DFT results

With GGA-PBEsol, we obtain for a nickel dopant on an aluminum site in AlCu in C2/m, no. 12 (Al 2d site, unit cell with β = 125°) (remark: not checked against measurements) a ΔE<sub>f</sub> relative to the most stable Ni site (Cu-rich limit set by E<sub>f</sub> = 0 for a native defect) of 0.64 eV, a ΔE<sub>f</sub> relative to the most stable Ni site (Al-rich limit set by E<sub>f</sub> = 0 for a native defect) of 1.57 eV and a relative formation energy of Ni (most stable site = 0) at chemical potentials midway between the two limits of 1.11 eV.